DFT results

compound, symmetry, case, theory, specific surface energy [J/m2]
ordered Cd0.25Zn0.75S(010), Cm, film 5.8 angstroms in thickness, DFT-HSE06, 0.42